DFT results

Within DFT (r2SCAN), hexagonal Cu2InSn3 (#187) (lattice fixed to that of Ag3Cu2In) is found to have an average nearest-neighbor distance of 2.655 angstrom and an average distance from the Sn site to its 12 nearest neighbors of 2.953 angstrom.
Within r2SCAN+rVV10, orthorhombic Al2NbTi2 (#38) is found to have a formation energy per atom of -0.27 eV per atom.
Within LC-ωPBE, monoclinic CaI4Li2 (#12) is found to have a calculated minimum vertical band gap of 9.943 eV, a G_VRH of 6.23 GPa, a Hill-averaged Young's modulus of 16.03 GPa, a Voigt-Reuss-Hill Poisson ratio ν_VRH of 0.286, a speed of sound (longitudinal, polycrystalline) of 2.385 km/s and a transverse wave speed cT in a polycrystalline solid of 1.305 km/s.
rhombohedral FeLiO6Sn2 (#146) was studied in OFR2 (remark: not the ground state), where its total magnetic moment per atom equals 0.50 Bohr magnetons per atom.